Calculated properties

ScInSb2Se6, sheet
functional: MS2
remark: doubtful
ionisation energy: 5.33 eV

tetragonal FeSe (P4/nmm), same cell size and shape as FeS
functional: rev-vdW-DF2
density of states within about 0.2 eV of the Fermi energy: 0.802 states/eV per atom
average band velocity magnitude at EF: 2.485 10⁵ m/s

tetragonal Na₂Mn₂AsSb (P4mm), (001)-plane biaxial strain: -2.25%
functional: DFT-LDA
net spin moment: 0.00 μB/atom

rhombohedral NaBiO₂ (R3̄m), (101̄0)-plane biaxial strain: +4.5%
functional: SevenNet-0+D3(BJ) (machine-learned potential)
energy relative to the unstrained structure: 21.03 meV/atom
half-trace of the in-plane stress tensor (compression negative): 4.703 GPa

hexagonal ZnS, (0001)-plane biaxial strain: +2.4%
functional: GW (G0W0 from PBE)
computed direct band gap: 2.997 eV
measured: unstrained ZnS (2H, P63mc): band gap 3.91 eV (2 K, gap at Gamma)

monoclinic Li₂TaVN₄ (C2/m)
functional: MACE-MPA-0 (machine-learned potential)
remark: without LO-TO splitting
highest-frequency Γ mode without LO–TO splitting: 633 cm⁻¹

orthorhombic Al₄P₃Sb (Amm2)
functional: GGA-PBE
arithmetic mean of the Voigt and Reuss shear moduli: 40.78 GPa
aggregate Young's modulus Y (VRH): 102.7 GPa
Poisson's ratio (Voigt–Reuss–Hill average): 0.259
empirically predicted hardness HV: 6.158 GPa
polycrystalline longitudinal elastic wave velocity vl: 6.556 km/s

orthorhombic Fe₂PtNi (Pmm2)
functional: GGA-PBEsol
net spin moment: 1.59 μB/atom

TiSeTe, free-standing 2D crystal
functional: GGA-PBEsol
remark: doubtful
work function: 5.04 eV

trigonal NbAlN₂ (P3̄m1), (0001)-plane biaxial strain: +2.4%
functional: GGA-PBE
lattice parameter a: 2.977 Å
unit cell dimension c: 5.315 Å
ρ: 6.021 g/cm3
mean distance to the closest neighbouring atom: 2.126 Å
shortest bond length from N to its first coordination sphere: 2.076 Å
longest N–neighbour distance in the first coordination sphere: 2.276 Å

orthorhombic In₄PAs₃ (Pmm2)
functional: vdW-DF-cx
V/N: 28.4 Å³/atom

orthorhombic GaAlBP₃ (C222₁), +3% shear, axes [010] and [001]
functional: GGA-PBE
mean distance to the closest neighbouring atom: 2.130 Å
shortest bond length from P to its first coordination sphere: 2.003 Å
longest P–neighbour distance in the first coordination sphere: 2.046 Å